{"compound": "NH3 adsorbed on the clean Cu(111) surface", "system": "non-dissociative adsorption, θ = 1.14 nm⁻²", "method": "vdW-DF2", "shortest bond from adsorbate N to surface Cu [Å]": 2.21}